Within DFT-PBE, a neutral vacant Bi site (site 3 of 3) in a sheet of Bi₃SbS₆ (30-atom supercell) (remark: doubtful) is found to have an electron affinity of 5.4 eV.
A freestanding sheet of monoclinic GaLiCl₄ (C2/m, #12) (number of layers: 3) was studied in DFT (LDA), where its electron affinity equals 4.9 eV.
A sheet of TaSeSI2 was studied in LDA+SOC, where its electron affinity equals 3.9 eV.
A neutral S-on-Te antisite defect (next to 3 Sb) in a sheet of SnSb₂S₂Te₂ (-0.5% in-plane biaxial strain, 28-atom supercell) was studied in DFT-HSE06 (remark: doubtful), where its electron affinity equals 4.3 eV.